## Mn2SSe2, 2D sheet, two layers, parallel, Se over Se
rVV10 results
work function: 5.41 eV